compound	system	functional	remark	result
single Ga adatom on clean tetragonal W2N(001) (β-Mo2N structure)	-	RPBE	the same calculation in r2SCAN+rVV10 missed its lab check on barriers; the surface is metastable, as it has a lower form	hopping diffusion barrier in the easiest direction 0.840 eV
w-AlN	K at the Al position (K_{Al}), charge +1, spin 3/2, about C3v symmetry, nucleus: Al with 4 N at 1.88 to 1.90 Å, 3.25 Å from the atom with the most spin, mean of 3 alike	HSE	a state with opposed spins is lower; the ground state is unsure; the isotropic part lacks core polarization	principal ²⁷Al hyperfine value (smallest in size) 0.11 MHz; principal ²⁷Al hyperfine value (middle in size) 0.18 MHz; principal ²⁷Al hyperfine value (largest in size) 0.94 MHz